Computed values

Calculations on Fe substituting for Mn in CaMn2Bi2 in P-3m1 (1 in 12) with PBEsol (remark: doubtful: the moment doesn't fit the electron count, so bands are partly filled on this k-mesh) yield a computed energy separation between the highest filled and lowest empty states of 0.000 eV. Calculations on neutral magnesium on the copper site in CuMg3Y2 in R-3m (24-atom cell) with r2SCAN+D3(BJ)+SOC yield an average DOS within approximately ±0.4 eV of the Fermi level of 0.830 states/eV per atom. With r2SCAN, we obtain for the (110) surface of TiNbVIr in F-43m (13.1 Å film) a nearest-neighbor distance averaged over all atoms of 2.603 angstrom, a separation of the film's two opposite outermost atomic planes of 11.26 angstrom and a minimum interatomic distance of 2.518 angstrom. Calculations on a (001) slab of ReO3-type calcium hexafluorozirconate (12.8 Å film) with N12 yield a valence band maximum below the vacuum level of 9.52 eV. Calculations on neutral calcium on the strontium site in ordered Sr0.5Ca0.5IrSi in P4mm (24-atom cell, from the pure elements) with HSE06 (remark: doubtful: it includes the strain energy of another functional's geometry) yield a formation energy E_f of -0.05 eV. Calculations on a two-dimensional structure of Nb3Te8V with PBEsol (remark: not the ground state) yield an electron work function of 4.62 eV. With r2SCAN, we obtain for Fe3NiB4 in Imm2 an average DOS within approximately ±0.4 eV of the Fermi level of 0.450 states/eV per atom, an electron spin polarization in an energy window around EF of -33.49 % and a highest spin moment of any atom of 1.777 Bohr magnetons. Calculations on Ga substituting for Cu in CuCr2Te4 in I41/amd (1 in 4) with r2SCAN+rVV10 yield an average DOS within approximately ±0.4 eV of the Fermi level of 0.234 states/eV per atom, an electron spin polarization in an energy window around EF of 34.84 %, a net spin magnetic moment per cell of 23.02 Bohr magnetons and a highest spin moment of any atom of 3.236 Bohr magnetons. Calculations on neutral tantalum on the molybdenum site in Co12Mo2TaTi in P-6m2 (48-atom cell, from the pure elements) with HSE06 (remark: doubtful: it includes the strain energy of another functional's geometry) yield a formation energy E_f of -1.46 eV. With PBEsol, we obtain for Ba3F12Mg2Pb in Amm2 a mixing energy relative to Ba2MgF6 and Pb2MgF6 in the I4/mmm structure of -15.59 meV/atom and a hole effective mass (harmonic mean over directions) of 1.953 m₀. Calculations on a neutral H interstitial in Hf2ZrInC in P4/mmm (30-atom cell) with PBEsol yield an average DOS within approximately ±0.4 eV of the Fermi level of 0.487 states/eV per atom. With HSE06, we obtain for a (010) slab of Bi3PS3 in P21/m (6.1 Å film) (remark: doubtful: it includes the strain energy of another functional's geometry) a surface formation energy of 0.59 J/m². Calculations on a (0001) slab of Ca2IrZn6 in P-3m1 (17.9 Å film) with optPBE-vdW yield a computed bandgap energy of 0.00 eV. With PBEsol, we obtain for In2La3Zn in P4/mmm a lowest zone-centre optic mode frequency (negative when imaginary) of 61.23 cm⁻¹. With MACE-MPA-0 (machine-learned potential), we obtain for tungsten substituting for scandium in AlCu2Sc in Fm-3m (1 in 8) an energy of substitution of 2.42 eV. Calculations on a neutral Pd vacancy (site 2 of 4) in LaPd9In2 in P4/mmm (24-atom cell, from the pure elements) with MACE-MPA-0 (machine-learned potential) yield a formation energy E_f of 1.06 eV.